Within GAM, SnNi3S4 (P-43m) is found to have a bulk modulus of 34 GPa.
Within PET-OMat-S (machine-learned potential), TiNbCo₅Al (Pmm2) is found to have a bulk modulus of 187 GPa.
InGa3P3Sb (P3m1) was studied in r2SCAN meta-GGA, where its bulk modulus equals 70 GPa.
Within rev-vdW-DF2, ordered Hf₀.₅Ti₀.₅S₁.₅Se₀.₅ (Pm) is found to have a bulk modulus of 38 GPa.
La2PtNi3 (R-3m) (on the lattice of Ca2PtNi3) was studied in MACE-MPA-0 (machine-learned potential), where its bulk modulus equals 154 GPa.
Within MACE-MPA-0 (machine-learned potential), MnAl₂Si (P6₃/mmc) is found to have a bulk modulus of 140 GPa.
Sc2GeSe4 (Fd-3m) was studied in SevenNet-0 (machine-learned potential), where its bulk modulus equals 42 GPa.
Pd₅SnP (P4/mmm) was studied in r2SCAN meta-GGA, where its bulk modulus equals 172 GPa.
Within HSE06 hybrid DFT, VRuCoPt (Pmmm) is found to have a bulk modulus of 297 GPa.
Within HSE06 hybrid DFT, Ti₂NiAl₃ (R-3m) is found to have a bulk modulus of 139 GPa.
Within PET-OMat-S (machine-learned potential), BiO2 (C2/c) is found to have a bulk modulus of 66 GPa.
Within GGA-PBEsol, CaSn₂S₃ (P-3m1) is found to have a bulk modulus of 62 GPa.
Within MACE-MPA-0 (machine-learned potential), WPd₃ (P4/mmm) is found to have a bulk modulus of 203 GPa.
Within PET-MAD-S 1.6 (machine-learned potential), BeSiN₂ (beryllium silicon nitride) (Pca2₁) is found to have a bulk modulus of 176 GPa.
Within PET-MAD-S 1.6 (machine-learned potential), NbC (niobium carbide) (F-43m) is found to have a bulk modulus of 202 GPa. When NbC (Fm-3m) is measured, the bulk modulus is 296 GPa.
TiNi₄ (R-3m) was studied in GGA-PBEsol, where its bulk modulus equals 192 GPa.
Within PET-MAD-S 1.6 (machine-learned potential), Ba₂Sr₂Zn (I4/mmm) is found to have a bulk modulus of 15 GPa.
Within PET-OMat-S+D3(BJ) (machine-learned potential), Ca₄As₂HBr (R-3m) is found to have a bulk modulus of 34 GPa.
La2Cr2C3 (C2/m) was studied in PET-OMat-S (machine-learned potential), where its bulk modulus equals 103 GPa.
Within GGA-PBEsol, ScNi (Pm-3m) is found to have a bulk modulus of 119 GPa.
AgCoNi₂ (Imm2) was studied in PET-OMat-S (machine-learned potential), where its bulk modulus equals 160 GPa.
ordered Cs₀.₇₅K₀.₂₅F (R3m) was studied in SevenNet-l3i5 (machine-learned potential), where its bulk modulus equals 17 GPa.
Within r2SCAN meta-GGA, ordered Ga₀.₂Al₀.₈P₀.₈As₀.₂ (I-4) is found to have a bulk modulus of 88 GPa.
Within GGA-PBEsol, Sr4PBiO (I4mm) is found to have a bulk modulus of 44 GPa.